- 1T-titanium disulfide in P-3m1, #164: r2SCAN0 computed least direct gap 1.97 eV